Computed values

We ran r2SCAN+D3(BJ)-ATM on Sb-site Sn (SnSb) (next to 1 Ga and 3 In) in ordered In₀.₂₅Ga₀.₇₅As₀.₆₂₅Sb₀.₃₇₅ (P3m1, no. 156) (1 in 9) and found that its computed energy gap between occupied and unoccupied states is 0.000 eV.
When the neutral H interstitial (Hᵢ) in LiOsCl₆ (C2/m, no. 12) (32-atom cell) is calculated with r2SCAN+rVV10 (remark: doubtful), the total magnetic moment per cell is 0.285 μ_B and the largest on-site spin moment is 1.695 μ_B.
We ran DFT (r2SCAN) on Ca2MnO3 (Immm) and found that its Hill shear modulus is 71.22 GPa, its Young's modulus (Voigt–Reuss–Hill average) is 180.5 GPa, its largest on-site spin moment is 4.433 μ_B, its isotropic Poisson ratio (VRH) is 0.267, its longitudinal wave velocity of the polycrystalline aggregate is 7.511 km s⁻¹ and its polycrystalline transverse sound velocity is 4.232 km s⁻¹.
When the Ca₃CrN₃ (001) surface (Cmcm, no. 63) (5.0 Å film) is calculated with PET-OMat-S (machine-learned potential), the γ_surf is 0.55 J/m2.